| formula | space group | system | method | remark | total magnetization of the cell [Bohr magnetons] | highest spin magnetic moment among all atomic sites [Bohr magnetons] |
|---|---|---|---|---|---|---|
| Hf3ZrS3Se5 | P1 | Cl substituting for Se (site 1 of 5), 1 in 10 | r²SCAN | doubtful | 0.293 | 0.073 |